## ε-Cu$_{3}$Sn (100) (space group Pmmn), 6.3 Å slab
PBE+D3 results
electron work function: 4.6 eV

## Cd3ZnTe2Se2 (space group Cmm2), neutral Te-on-Zn antisite, 32-atom cell
PBE results
calculated HOMO-LUMO gap: 0.090 eV

## tetragonal GaNO$_{4}$ (space group I$\bar{4}$), point defect Ge$_{\mathrm{Ga}}$, 1/4 substitution
PBEsol results
a-axis length: 4.659 Å
c: 6.162 Å
average distance from the dopant site to its 4 nearest neighbors: 1.800 Å
lattice volume change on a per-atom basis: 0.253 %

## rhombohedral Bi (space group R-3m), (11-20) surface, 11.3 Å film
PBEsol results
mean nearest-neighbour distance: 2.984 Å
film thickness t from the outermost nuclear positions: 8.741 Å
min. internuclear distance: 2.923 Å

## monoclinic HfZrTiN$_{3}$ (hafnium zirconium titanium nitride) (space group C2), point defect C$_{\mathrm{N}}$ (site 3 of 3), 1/15 substitution
PBEsol results
average DOS within approximately ±0.4 eV of the Fermi level: 0.372 states/eV per atom

## monoclinic InScO$_{3}$ (indium scandium oxide) (space group C2/m), (100) surface, 11.5 Å slab
LAK results
remark: doubtful: it includes the strain energy of another functional's geometry
γ$_{surf}$: 1.0 J/m2

## Ga2AlN2P (space group Cm), Sn substituting for P (site 1 of 2), 1 in 6
PBE results
remark: doubtful
total spin magnetic moment of the cell: 0.416 Bohr magnetons
largest single-site spin moment (m$_{max}$): 0.080 Bohr magnetons

## GeSiO4 (space group P-421m), (001) surface, 5.6 Å film
PBEsol results
electron affinity χ: 5.2 eV

## monoclinic ordered CdAs$_{1.5}$P$_{0.5}$ (space group C2)
PET-OMAD-S (machine-learned potential) results
cell volume per atom: 24 A^3/atom

## monoclinic In$_{2}$Sc$_{3}$AlN$_{6}$ (indium scandium aluminum nitride) (space group Cm)
PBEsol results
theoretical density: 5.866 g/cm^3
mean nearest-neighbour distance: 2.175 Å
a-axis length: 10.52 Å
b: 3.170 Å
c: 8.951 Å
β (conventional cell): 115.5 degrees

## Hf2Pd (space group I4/mmm)
PBEsol results
calculated bandgap energy: 0.0 eV

## AlGa2SbAs2 (space group P3m1)
PBEsol results
cell volume per atom: 25 A^3/atom